Computed values

Q: What does BLYP give for Ga on the Sn site (Ga_{Sn}) in Sr2SnO4 (P42/ncm) (1 in 4)?
A: The total magnetization of the cell is 1 μB and the maximum spin magnetic moment on a single atom is 0.206 μB.

Task: estimate the LDA result for Bi on the Ge site (Bi_{Ge}) (4-fold site) in Ge3N4 (I41/amd) (1 in 12) (remark: doubtful).
Answer: total magnetization of the cell 0.163 μB and maximum spin magnetic moment on a single atom 0.033 μB

Task: estimate the MS2 result for Mg on the Na site (Mg_{Na}) in NaAgF6 (R-3) (1 in 4).
Answer: total magnetization of the cell 1 μB and maximum spin magnetic moment on a single atom 0.143 μB

Task: estimate the r2SCAN result for Se on the S site (Se_{S}) (site 1 of 2) in Mg5MnS6 (C2/m) (4.17% Se).
Answer: total magnetization of the cell 20 μB and maximum spin magnetic moment on a single atom 4.508 μB

Task: estimate the PBEsol result for a neutral vacancy on the Cd sublattice (V_{Cd}) (site 1 of 2) in MgCdS2 (R3m) (32-atom cell) (remark: doubtful: the moment doesn't fit the electron count, so bands are partly filled on this k-mesh).
Answer: total magnetization of the cell 0.938 μB and maximum spin magnetic moment on a single atom 0.228 μB

Q: What does revTPSS give for Ru on the Al site (Ru_{Al}) in delafossite AgAlO2 (R-3m) (1 in 7)?
A: The total magnetization of the cell is 1 μB and the maximum spin magnetic moment on a single atom is 0.843 μB.

Task: estimate the r2SCAN result for a neutral vacancy on the Pt sublattice (V_{Pt}) in a sheet of MnPt2Se6 (27-atom cell).
Answer: total magnetization of the cell 9 μB and maximum spin magnetic moment on a single atom 3.390 μB

Task: estimate the HISS result for Bi on the Pt site (Bi_{Pt}) in Sr2TiPtO6 (I4/m) (1 in 4) (remark: doubtful).
Answer: total magnetization of the cell 0.500 μB and maximum spin magnetic moment on a single atom 0.104 μB

Task: estimate the LDA result for P on the C site (P_{C}) in TiSiC2 (P-4m2) (12.5% P) (remark: doubtful).
Answer: total magnetization of the cell 0.006 μB and maximum spin magnetic moment on a single atom 0.002 μB

Task: estimate the PBEsol result for a neutral vacancy on the Gd sublattice (V_{Gd}) in GdH2O2Cl (P21/m) (24-atom cell).
Answer: total magnetization of the cell 22 μB and maximum spin magnetic moment on a single atom 6.869 μB

Task: estimate the r2SCAN result for Zn on the Na site (Zn_{Na}) in KNaOsCl6 (P312) (1 in 6).
Answer: total magnetization of the cell 11 μB and maximum spin magnetic moment on a single atom 1.335 μB

Task: estimate the r2SCAN+rVV10 result for a neutral Ga-on-Se antisite (site 2 of 3) in In4Ga2Te3Se3 (P3m1) (36-atom cell).
Answer: total magnetization of the cell 1 μB and maximum spin magnetic moment on a single atom 0.180 μB

Q: What does PBEsol give for In on the Zn site (In_{Zn}) in pyrite-type ZnO2 (1 in 16)?
A: The total magnetization of the cell is 1 μB and the maximum spin magnetic moment on a single atom is 0.431 μB.

Q: What does PBEsol give for a neutral Y vacancy (site 3 of 3) in Y3Sc2In2N7 (Imm2) (28-atom cell) (remark: doubtful: the moment doesn't fit the electron count, so bands are partly filled on this k-mesh)?
A: The total magnetization of the cell is 0.764 μB and the maximum spin magnetic moment on a single atom is 0.122 μB.

Task: estimate the r2SCAN result for Ru on the Ga site (Ru_{Ga}) in chalcopyrite CuGaTe2 (1 in 10).
Answer: total magnetization of the cell 1 μB and maximum spin magnetic moment on a single atom 0.799 μB

Q: What does r2SCAN-L give for Li substituting for Ni in cubic RbNiF3 (Pm-3m) (1 in 6) (remark: doubtful: the moment doesn't fit the electron count, so bands are partly filled on this k-mesh)?
A: The total magnetization of the cell is 2.842 μB and the maximum spin magnetic moment on a single atom is 1.933 μB.

Q: What does PBEsol give for Bi on the Si site (Bi_{Si}) in β-Lu2Si2O7 (1 in 8)?
A: The total magnetization of the cell is 1 μB and the maximum spin magnetic moment on a single atom is 0.314 μB.

Q: What does r2SCAN give for Au on the In site (Au_{In}) (site 2 of 2) in gamma-InSe (R3m) (25% Au)?
A: The total magnetization of the cell is 0.000 μB and the maximum spin magnetic moment on a single atom is 0.000 μB.

Task: estimate the HSE06 result for a neutral vacancy on the vanadium sublattice (v_{V}) in Ti2VO6 (P42/mnm) (36-atom cell) (remark: doubtful).
Answer: total magnetization of the cell 1 μB

Q: What does HSE06 give for Cr substituting for Co in FeCo2InN (P2/m) (1 in 12) (remark: doubtful: the cells may be in different spin or electronic states, so their differences needn't come from the stated change)?
A: The total magnetization of the cell is 31.32 μB and the maximum spin magnetic moment on a single atom is 2.919 μB.

Q: What does LDA give for a neutral vacancy on the As sublattice (V_{As}) (site 2 of 6) in GaAl6PAs6 (R3m) (42-atom cell) (remark: doubtful: the moment doesn't fit the electron count, so bands are partly filled on this k-mesh)?
A: The total magnetization of the cell is 0.644 μB and the maximum spin magnetic moment on a single atom is 0.053 μB.

Q: What does r2SCAN give for O on the F site (O_{F}) in cubic perovskite CsSrF3 (1 in 21)?
A: The total magnetization of the cell is 1 μB and the maximum spin magnetic moment on a single atom is 0.925 μB.

Task: estimate the PBEsol result for As on the O site (As_{O}) (4-fold site) in hexagonal Y2O3 (P-3m1) (5.56% As).
Answer: total magnetization of the cell 1 μB and maximum spin magnetic moment on a single atom 0.371 μB

Task: estimate the LDA result for a neutral vacancy on the Cd sublattice (V_{Cd}) (next to 4 S and 2 Se) in Cd3ZnS2Se2 (Amm2) (32-atom cell) (remark: doubtful: the moment doesn't fit the electron count, so bands are partly filled on this k-mesh).
Answer: total magnetization of the cell 0.787 μB and maximum spin magnetic moment on a single atom 0.176 μB

Task: estimate the r2SCAN result for a neutral vacancy on the Au sublattice (V_{Au}) in CsRbAuP (Amm2) (32-atom cell) (remark: doubtful: the moment doesn't fit the electron count, so bands are partly filled on this k-mesh).
Answer: total magnetization of the cell 0.777 μB and maximum spin magnetic moment on a single atom 0.155 μB

Q: What does HISS give for a neutral vacancy on the Cd sublattice (V_{Cd}) (site 4 of 6) in Cd6STe5 (P3m1) (36-atom cell) (remark: doubtful)?
A: The total magnetization of the cell is 0.065 μB.

Task: estimate the r2SCAN result for a neutral P vacancy in CrPO5 (Cc) (28-atom cell).
Answer: total magnetization of the cell 1 μB

Task: estimate the r2SCAN result for Ga on the Mg site (Ga_{Mg}) (site 1 of 2) in MgCdTe2 (R3m) (1 in 8) (remark: doubtful: the moment doesn't fit the electron count, so bands are partly filled on this k-mesh).
Answer: total magnetization of the cell 0.556 μB and maximum spin magnetic moment on a single atom 0.144 μB

Q: What does PBEsol give for Ti substituting for W in NbWMn4 (F-43m) (1 in 4) (remark: doubtful)?
A: The total magnetization of the cell is 3.009 μB.

Task: estimate the r2SCAN result for Re substituting for Ta in wolframite-type GaTaO4 (P2/c) (1 in 4).
Answer: total magnetization of the cell 2 μB and maximum spin magnetic moment on a single atom 1.030 μB

Task: estimate the TPSSh result for a neutral As vacancy in CsAsH2 (Cm) (48-atom cell) (remark: doubtful).
Answer: total magnetization of the cell 1 μB

Task: estimate the r2SCAN result for Si substituting for As in Cd2Ge2P3As (C2) (1 in 4).
Answer: total magnetization of the cell 0.998 μB and maximum spin magnetic moment on a single atom 0.178 μB